DFT results

- Ti in place of Al at the Σ11 (113)[1-10] symmetric tilt boundary of an L1_2 Al3Sc bicrystal, Al substitutional site, 2.6 Å off the boundary plane, 1 solute/1.11 nm²: DFT (r2SCAN) (remark: not checked against measurements) segregation energy relative to a substitutional site in bulk Al3Sc (negative = favorable segregation) -0.15 eV